| Formula | Case | Theory | Remark | Result |
|---|---|---|---|---|
| Ca/Ti co-substituted wurtzite AlN with cation-site fractions of 12.5% Ca and 12.5% Ti | stress-free, one quasi-random Al36Ca6Ti6N48 cell | r2SCAN+rVV10 | - | average QTAIM atomic charge of Al 2.49 e; average QTAIM atomic charge of Ti 2.03 e; average QTAIM atomic charge of Ca 1.43 e; average QTAIM atomic charge of N -2.30 e |
| SiO₂-covered 4H-SiC(11̄00) | Si atom (bonded to 4 C at 1.88 to 1.89 Å; 6.4 Å into the 4H-SiC from the interface) in a stack | r2SCAN ΔSCF on HSE06 geometries | atoms' shifts narrowly missed their lab check; one small model of the interface; the frozen core made Si's shifts 12% too large in test molecules | EB − ⟨EB⟩ for Si 2p (average taken inside the 4H-SiC) 0.00 eV |
| reaction Cu(hfac)* + O* → Cu(CF3C(O)CC(CF3)O)* + OH* on Cu(111) | hfac: hexafluoroacetylacetonate | RPBE//rev-vdW-DF2 | this method puts whole depositions too far uphill | energy of reaction with all species adsorbed separately 1.03 eV |
| first transition state in the aqueous cleavage of the Si-O bond of SiF3-OH by H3PO4 | 3 further explicit waters, etchant at 1 mol/L, associative path; at this point: Si-O forms | ωB97M-V/SMD//B3LYP-D4 | the vibrations don't confirm a saddle | Si-O Wiberg bond order (bond to the leaving group) 0.83; charge of the central Si in Knizia's intrinsic atomic orbital scheme 2.07 e; net atomic charge of the leaving O from IAO population analysis -0.92 e; Wiberg bond order (WBO) of the forming silicon–oxygen bond 0.19 |